Q: What does r2SCAN meta-GGA give for the Fe9Si (110) surface [P4/mmm]?
A: The workfunction is 4.82 eV.

Task: estimate the r²SCAN+rVV10 result for the (10-2) surface of NbS3-HP [P21/m].
Answer: workfunction 4.69 eV

Task: estimate the r2SCAN meta-GGA result for the InTiCo2 (001) surface [P4/mmm].
Answer: workfunction 4.07 eV

Task: estimate the r2SCAN meta-GGA result for the Co4V (231) surface [I4/m].
Answer: workfunction 4.38 eV

Q: What does r2SCAN meta-GGA give for the Fe5TaC (110) surface [P4/mmm]?
A: The workfunction is 4.77 eV.

Task: estimate the r2SCAN meta-GGA result for the MnCrTi2 (331) surface [Fm-3m].
Answer: workfunction 3.80 eV

Q: What does r2SCAN meta-GGA give for the (10-12) surface of Mn2Fe3Ge [P63/mmc]?
A: The workfunction is 3.88 eV.

Q: What does DFT (PBEsol) give for the Zn6CuPd3Co2 (0001) surface [P-3m1]?
A: The workfunction is 4.57 eV.

Q: What does r2SCAN meta-GGA give for the AlCo5Si2 (010) surface [Immm]?
A: The workfunction is 4.75 eV.

Task: estimate the r2SCAN meta-GGA result for the RuCo (20-21) surface [P63/mmc].
Answer: workfunction 4.65 eV

Q: What does DFT (PBEsol) give for the (111) surface of MoMn [Fd-3m]?
A: The workfunction is 3.96 eV.

Q: What does r2SCAN meta-GGA give for the CuHfSi (013) surface [Pnma]?
A: The workfunction is 4.21 eV.

Task: estimate the r2SCAN meta-GGA result for the iron monosilicide (110) surface [C2/m].
Answer: workfunction 4.85 eV

Task: estimate the r2SCAN meta-GGA result for the Be3Mn2Zr (11-21) surface [P6/mmm].
Answer: workfunction 4.39 eV

Task: estimate the r2SCAN meta-GGA result for the CuPd2Ni3 (110) surface [P4/mmm].
Answer: workfunction 4.84 eV

Task: estimate the r2SCAN meta-GGA result for the Sn5Ru9ReTa3Lu2 (100) surface [I-4m2].
Answer: workfunction 4.30 eV

Q: What does r2SCAN meta-GGA give for the (40-1) surface of CaFe2Ge2 [C2/m]?
A: The workfunction is 3.95 eV.

Q: What does r2SCAN meta-GGA give for the (311) surface of ErCrCoSi2 [Cmme]?
A: The workfunction is 4.03 eV.

Q: What does r2SCAN meta-GGA give for the (112) surface of Fe2Pd3CuAl6 [P4/mmm]?
A: The workfunction is 4.50 eV.

Q: What does r2SCAN meta-GGA give for the manganese molybdate (100) surface [I41md]?
A: The workfunction is 5.25 eV.

Q: What does r2SCAN meta-GGA give for the Ti2Hf (30-31) surface [P6/mmm]?
A: The workfunction is 3.27 eV.

Q: What does r2SCAN meta-GGA give for the (001) surface of LiFe2Ge [Pmmn]?
A: The workfunction is 3.77 eV.

Q: What does r2SCAN meta-GGA give for the BiSc2Te (210) surface [Pbcm]?
A: The workfunction is 4.16 eV.

Q: What does r2SCAN meta-GGA give for the V5B2As (001) surface [I4/mcm]?
A: The workfunction is 4.48 eV.

Q: What does r2SCAN meta-GGA give for the (110) surface of WNiBe [Pnma] (no spin)?
A: The workfunction is 4.49 eV.

Task: estimate the r2SCAN meta-GGA result for the Co4Mn2SiP (001) surface [P4/mmm].
Answer: workfunction 3.89 eV

Q: What does r2SCAN meta-GGA give for the Rh2Fe2H (010) surface [Cmce]?
A: The workfunction is 4.72 eV.

Q: What does r2SCAN meta-GGA give for the (20-1) surface of Cr5S8 [C2/m]?
A: The workfunction is 5.14 eV.

Task: estimate the r2SCAN meta-GGA result for the Pd13S2 (010) surface [P-1].
Answer: workfunction 4.99 eV

Q: What does r2SCAN meta-GGA give for the Re2TaC2 (01-15) surface [R-3m]?
A: The workfunction is 4.44 eV.

Q: What does r2SCAN meta-GGA give for the Ti2C3N6 (10-11) surface [R-3c]?
A: The workfunction is 4.44 eV.

Task: estimate the r2SCAN meta-GGA result for the Mo2Ta5C5 (110) surface [I4/mmm].
Answer: workfunction 4.02 eV